Calculated properties

formula  space group  case  method  photon energy at which the absorption coefficient reaches 1 μm⁻¹ with spin-orbit coupling [eV]
Ba4Bi2O  I4/mmm  gap: HSE06, wavelength: 589, thickness: 500  r2SCAN with spin-orbit coupling, by independent particles and with the shift to HSE06's gap, where absorption reaches 1 per μm  0.63